Calculated properties

1. Tl4Mg3MnF12 (thallium magnesium manganese fluoride) (Im-3m, No. 229): r2SCAN+U mean Bader charge (Tl) 0.87 e, mean Bader charge (Mg) 1.80 e, mean Bader charge (Mn) 1.65 e, mean Bader charge (F) -0.88 e
2. Sr2Tc2Ge2N (C2/m, No. 12): r²SCAN states at the Fermi level per eV per atom of its element (Sr 4d) 0.25, states at the Fermi level per eV per atom of its element (Tc 4d) 0.89, states at the Fermi level per eV per atom of its element (Ge 4s) 0.038, states at the Fermi level per eV per atom of its element (Ge 4p) 0.23, states at the Fermi level per eV per atom of its element (N 2p) 0.078
3. Tl2MgNp3O12 (thallium magnesium neptunium oxide) (P-1, No. 2): r2SCAN+U nearest neighbours (Np–O) 1.84 Å, nearest neighbours (Mg–O) 2.04 Å, nearest neighbours (Tl–O) 2.80 Å
4. Y2ScZrSb2 (yttrium scandium zirconium antimonide) (Immm, No. 71): r2SCAN+rVV10 nearest neighbours (Sc–Zr) 3.05 Å, nearest neighbours (Sc–Sb) 3.06 Å, nearest neighbours (Y–Sb) 3.14 Å
5. LaAgPF (P4/nmm, No. 129): HSE calculated least direct gap 0.48 eV, calculated band gap with spin-orbit coupling 0.38 eV, calculated least direct gap with spin-orbit coupling 0.45 eV
6. Ca6ZnGa5 (Cmmm): r²SCAN volume 24 Å³/atom
7. K3V5S10 (potassium vanadium sulfide) (P1, No. 1): r²SCAN energy above hull 19 meV/atom, cohesive energy 4.37 eV/atom, density 2.94 g/cm³
8. Ca4CuAgN2 (calcium copper silver nitride) (Amm2, No. 38): HSE calculated band gap 0.0 eV
9. intermetallic Hf2TiZn6 (P6/mmm, No. 191): r²SCAN volume 16 Å³/atom
10. BiRuO4 (bismuth ruthenium oxide) (Pc, No. 7): r²SCAN electron mass (at 14° from c) 1.3 m_e, electron mass (along b) 2.3 m_e, electron mass (at 14° from the normal to the bc plane) 4.4 m_e
11. Y2RuB10 (yttrium ruthenium boride) (Pbam, No. 55): r²SCAN plasma frequency 2.44 eV, rms Fermi velocity 4.95 ×10⁵ m/s, resistivity times mean free path 42.6 ×10⁻¹⁶ Ω m², lowest plasma frequency 2.09 eV, highest plasma frequency 3.00 eV, resistivity times mean free path along best axis 30.3 ×10⁻¹⁶ Ω m²
12. Zr10WSb5 (zirconium tungsten antimonide) (I422, No. 97): r²SCAN mean Bader basin volume (Zr) 17.6 Å³, mean Bader basin volume (W) 26.3 Å³, mean Bader basin volume (Sb) 30.1 Å³
13. In7GeIrO8 (F-43m, No. 216): r2SCAN + SOC valence spin splitting 0.00 meV, conduction spin splitting 0.00 meV
14. Rb2NaAsCl6 (I4/m): r2SCAN+rVV10 calculated least direct gap 3.63 eV
15. ordered Sr1.5Ca1.5Ag2 (Amm2, No. 38): r²SCAN mean Bader charge (Sr) 1.24 e, mean Bader charge (Ca) 0.93 e, mean Bader charge (Ag) -1.63 e
16. LiCd4F10 (lithium cadmium fluoride) (C2/m, No. 12): r2SCAN shifted to the HSE06 gap onset of direct absorption at 1 per μm 3.52 eV, calculated onset above band gap 0.07 eV, onset of direct absorption at 10 per μm 3.64 eV, direct absorption at 589 nm 0.00 per μm, efficiency of an ideal solar cell 0.5 μm thick by direct absorption 1.1 %
17. Na3Sr2PaS6 (sodium strontium protactinium sulfide) (C2/m, No. 12): HSE calculated band gap 3.4 eV
18. BaCuInF7 (barium copper indium fluoride) (C2/c, No. 15): r²SCAN net moment 0.0 μB/atom
19. dititanium trisulfide (Cc, No. 9): r²SCAN volume 18 Å³/atom
20. LaInSn2Br8 (lanthanum indium tin bromide) (P2/m, No. 10): HSE calculated least direct gap 2.84 eV, calculated band gap with spin-orbit coupling 2.37 eV, calculated least direct gap with spin-orbit coupling 2.75 eV
21. C15H20O3 (P-1): r2SCAN+rVV10 mean Bader basin volume (C) 8.9 Å³, mean Bader basin volume (H) 6.1 Å³, mean Bader basin volume (O) 15.3 Å³
22. CuMn2Br6 (copper manganese bromide) (Ibam, No. 72): r2SCAN+U+rVV10 quadrupole coupling size (Mn) 16.9 MHz, highest NQR line (Mn) 4.92 MHz
23. Mg15Sb (magnesium antimonide) (P-6m2, No. 187): r²SCAN unscreened plasma energy of free electrons 4.59 eV, least unscreened plasma energy over polarisations 4.44 eV, lowest plasmon 11.45 eV, plasmonic quality −ε1/ε2 at 633 nm 1.9, sunlight absorbed by an opaque piece 15 %, daylight through a 10 nm film 20 %
24. ordered Hf0.5Zr0.5Sb0.5P0.5 (P63mc, No. 186): r²SCAN energy of formation -1.2 eV/atom